Simulation summary

[transition-state theory on HSE06-D3(BJ)//r²SCAN+rVV10] amorphous Si3N4 with 4.3 NH2 and 4.3 NH per nm², RuO4 adsorbed on a full inhibitor layer of benzenethiol (bound by PhSH + NH2* → C6H5S* + NH3; 3.4 per nm²), less one molecule per cell,, 1.16 nm² cell, gas at 10 Pa (remark: not checked against measurements; one patch of a glass that a learned potential made; the slab has a lower form; with estimated vibrations): log10 of the fractional coverage of physisorbed or chemisorbed intact molecules in equilibrium with the gas at 250 °C, not counting reactions = -6.9
[transition-state theory on ωB97M-V//r²SCAN+rVV10] amorphous Al₂O₃ with 7.2 OH/nm², 1,3-dimethylimidazol-2-ylidene adsorbed, A = 1.11 nm², P = 10 Pa (remark: not checked against measurements; one patch of a glass that a learned potential made; the slab has a lower form): log10 of the fractional coverage of physisorbed or chemisorbed intact molecules in equilibrium with the gas at 250 °C, not counting reactions = 0.0
[transition-state theory on r²SCAN+rVV10] clean (110) surface of tungsten, bis(ethylcyclopentadienyl)ruthenium adsorbed on a full inhibitor layer of bis(dimethylamino)dimethylsilane (bound by SiMe2(NMe2)2 → SiC4H12N* + C2H6N*; 1.3 per nm²), A = 1.48 nm², P = 10 Pa (remark: not checked against measurements; with estimated vibrations): log10 of the fractional coverage of physisorbed or chemisorbed intact molecules in equilibrium with the gas at 250 °C, not counting reactions = -7.8
[transition-state theory on HSE06-D3(BJ)//r²SCAN+rVV10] amorphous SiO2 with 4.1 OH per nm², MoO2Cl2 adsorbed on a full inhibitor layer of tris(dimethylamino)(methyl)silane (bound by SiMe(NMe2)3 + H* → SiC5H15N2* + C2H7N; 1.4 per nm²), 1.45 nm² cell, gas at 10 Pa (remark: not checked against measurements; one patch of a glass that a learned potential made; the slab has a lower form; with estimated vibrations): log10 of the fractional coverage of physisorbed or chemisorbed intact molecules in equilibrium with the gas at 400 °C, not counting reactions = -9.0
[transition-state theory on ωB97M-V//r²SCAN+rVV10] amorphous HfO₂ with 6.7 OH/nm², methanethiol adsorbed, A = 1.19 nm², P = 10 Pa (remark: not checked against measurements; one patch of a glass that a learned potential made): log10 of the fractional coverage of physisorbed or chemisorbed intact molecules in equilibrium with the gas at 250 °C, not counting reactions = -4.4
[transition-state theory on r²SCAN+rVV10] clean (0001) surface of ruthenium, tricarbonyl(trimethylenemethane)ruthenium adsorbed on a full inhibitor layer of butylphosphonic acid (bound by BuPO3H2 → PC4H10O3* + ½ H2; 5.7 per nm²), A = 1.57 nm², P = 10 Pa (remark: not checked against measurements; the reference layer relaxed to a lower form; with estimated vibrations): log10 of the fractional coverage of physisorbed or chemisorbed intact molecules in equilibrium with the gas at 250 °C, not counting reactions = -9.6